Simulation summary

Compound	Space group	Method	Average electron effective mass [m₀]
Cs2Ca2SbBi	P4mm	rev-vdW-DF2	0.18